1. Ga2In2Ba (I4/mmm), +3.6% biaxial strain in the (110) plane: HSE06 hybrid DFT density of states within about 0.2 eV of the Fermi energy 0.240 states/eV per atom, strain energy 17.93 meV per atom, direction-averaged in-plane stress σ_ip (positive for tension) 2.876 GPa
2. Sc4O (Pm-3m): DFT (PBEsol) density of states within about 0.2 eV of the Fermi energy 1.624 states/eV per atom
3. W5Nb3 (Im-3m), on the lattice of V3W5: r²SCAN+rVV10 density of states within about 0.2 eV of the Fermi energy 0.401 states/eV per atom
4. Ir2PdGa3 (P4/mmm): r2SCAN meta-GGA density of states within about 0.2 eV of the Fermi energy 0.221 states/eV per atom
5. Ta4Nb4MnFe (Cmmm), +2.4% uniaxial strain along [010]: r2SCAN meta-GGA density of states within about 0.2 eV of the Fermi energy 0.683 states/eV per atom, σ (uniaxial, tension positive) 5.138 GPa
6. AgAl4 (R-3m), on the lattice of CoAl4: HSE06 hybrid DFT density of states within about 0.2 eV of the Fermi energy 0.277 states/eV per atom
7. ZnNi6Ta (P-6m2): WC density of states within about 0.2 eV of the Fermi energy 0.657 states/eV per atom
8. Y3MgO (Pmmm): rVV10 density of states within about 0.2 eV of the Fermi energy 0.830 states/eV per atom
9. SnCuAu2 (R3m), -1.5% biaxial strain in the (10-10) plane: rev-vdW-DF2 density of states within about 0.2 eV of the Fermi energy 0.355 states/eV per atom, average Fermi velocity 9.325 10⁵ m/s, direction-averaged in-plane stress σ_ip (positive for tension) -0.419 GPa
10. GaZnRu4Sc2 (P4/mmm): DFT (PBEsol) density of states within about 0.2 eV of the Fermi energy 1.095 states/eV per atom, arithmetic mean of the Voigt and Reuss shear moduli 65.26 GPa, modulus of elasticity (Hill average) 174.8 GPa, elastic stiffness c11 277.4 GPa, elastic stiffness c12 115.1 GPa, elastic stiffness c13 150.5 GPa
11. ZnLa2Mg (P4/mmm): vdW-DF2 density of states within about 0.2 eV of the Fermi energy 1.201 states/eV per atom, average Fermi velocity 2.703 10⁵ m/s, arithmetic mean of the Voigt and Reuss shear moduli 20.08 GPa, modulus of elasticity (Hill average) 50.93 GPa, elastic stiffness c11 53.03 GPa, elastic stiffness c12 29.56 GPa
12. AlNi2Ti (Fm-3m): SOGGA density of states within about 0.2 eV of the Fermi energy 0.850 states/eV per atom, average Fermi velocity 3.054 10⁵ m/s